| Compound | Space group | Case | Method | Result |
|---|---|---|---|---|
| Ag$_2$GeTe$_3$ | Imm2, no. 44 | - | PBEsol | elastic Debye temperature θ$_D$ 160.8 K |
| In$_4$Pd$_2$Sc$_3$ | P3, no. 143 | substitutional Hf impurity at the Sc site (HfSc), 1 in every 9 substituted | r2SCAN | mean density of states in a window of roughly ±0.4 eV centred on E$_F$ 0.399 states/eV per atom |